Cu11V6O26 (P-1) was studied in r2SCAN+U, where its fraction of the positive contribution to thermal expansion canceled by modes with negative Grüneisen parameters at 300 K (r2SCAN+U) equals 1 %, its average linear thermal expansion coefficient at 300 K from r2SCAN+U in the full quasi-harmonic approximation equals 9.4 ppm/°C and its Eα² at 300 K (Young's modulus E, mean linear CTE α from r2SCAN+U) equals 9.6 J/(m³ K²).
BeLiAs (P4/nmm, #129) was studied in r²SCAN, where its clamped-ion permittivity ε$_∞$ computed with the r2SCAN functional equals 8.09.